First-principles data

We ran r²SCAN-D4/SMD//B3LYP-D4 on Si–O bond cleavage in SiF$_{3}$-OSi(OH)$_{3}$ (a cluster model of SiO$_{2}$) by HF in aqueous solution (4 additional explicit H₂O, etchant at 1 mol L⁻¹, associative reaction path) (remark: this method missed its lab check) and found that its Gibbs energy barrier at 25 °C (largest rise from the reactants or any minimum reached first) is 26.1 kJ/mol and its log10 of the Eyring rate per bond in s⁻¹ (25 °C, 1 mol/L of etchant) is 8.2.

We ran HSE06-D3(BJ)//r²SCAN+rVV10 with a ωB97M-V cluster correction on the reaction SiCl3* + H* → SiCl2* + HCl(g) (elimination from an adsorbed fragment; the group's Cl leaves with the other site's H, and its Si atom bonds to that site) at neighbouring atoms of two dimers in one row (Ge-SiCl3 and Ge-H) on otherwise H-covered Ge(001)-2×1 (2.56 nm² cell) (remark: not checked against measurements) and found that its activation barrier is 3.27 eV and its reverse barrier (from the adsorbed products) is 1.49 eV.